* pristine (110) surface of rutile GeO2, ordered monolayer of the alcohol C10H5F17O (R-OH → RO* + H*, R = 1H,1H,2H,2H-perfluorodecyl, H* on a surface anion), 3.74 × 10¹⁴ molecules/cm², 2 per cell: rev-vdW-DF2 (remark: this kind of calculation missed its lab check; sensitive to the slab's thickness; such changes were mostly too negative; protons moved, so the layer isn't quite the equation's product) coating-induced work function change Δφ from the vacuum level shift under flat-band conditions -0.79 eV